Computed values

compound; symmetry; case; functional; result
MgHf2CoNi2Sb2As; P3m1; -; DFT-r2SCAN; bulk modulus B0 128 GPa
AlGaO3; R-3; temperature: 300, bands: hse06, carriers: electrons, doping: 19; phonons at Γ and the response to a field (r²SCAN); "static relative permittivity supplied to AMSET 11.9; ħω_po 86 meV"
Co4Li3Si8; Pm-3m; -; DFT-PBEsol; formation energy -0.45 eV per atom
Hf4GeSe9; R-3m; -; r²SCAN+rVV10; net magnetization 0.00 Bohr magnetons per atom
SbOF; P212121; (201) surface; r²SCAN+D4; surface energy 0.24 J m-2
BiCaNaRb2Se; P4/nmm; -; DFT-HSE06; calculated direct band gap 1.74 eV
tetragonal SiS2; I-42d; (101) surface; r²SCAN+rVV10; surface energy 0.89 J m-2
NiLaC2; Amm2; -; DFT-r2SCAN; "shear modulus G 83 GPa; Young's modulus 207 GPa"